Computed values

- CoIr3 (Pmmm): DFT (r2SCAN) average Bader charge of Co 0.50 e, average Bader charge of Ir -0.17 e
- trigonal Al7Ba2Mg12 (P-3): DFT (r2SCAN) shortest Mg–Al distance 2.87 Å, shortest Ba–Al distance 3.57 Å
- rhombohedral GaHf3Ru4 (R-3m): DFT (r2SCAN) interband contribution to ε2 at 0.5 eV 27, interband contribution to ε2 at 0.75 eV 14, interband contribution to ε2 at 1 eV 11, interband contribution to ε2 at 1.25 eV 17, interband contribution to ε2 at 1.5 eV 21, interband contribution to ε2 at 2 eV 17
- La3Au4Si4 (Immm): DFT (r2SCAN) stiffness coefficient c11 188 GPa, stiffness coefficient c12 52.9 GPa, stiffness coefficient c13 84.1 GPa, stiffness coefficient c22 155 GPa, stiffness coefficient c23 71.9 GPa, stiffness coefficient c33 191 GPa
- monoclinic HfSSe (C2/m): r2SCAN+rVV10 enthalpy of formation -1.66 eV atom⁻¹
- tetragonal CdMgTe2 (P-4m2): r2SCAN+rVV10 mh (∥ ab) 0.75 m₀, hole effective mass along the c axis 0.80 m₀
- Cs2Li2HfS4 (C2/m): DFT (r2SCAN) enthalpy of formation -1.65 eV atom⁻¹
- Sm3DyN4 (Pm-3m): DFT (r2SCAN) (remark: 4f levels left out) density ρ 8.81 g/cm³